DFT results

Compound	Theory	Calculated band gap [eV]
cubic double perovskite barium zinc tungstate	G0W0 with spin-orbit coupling	4.80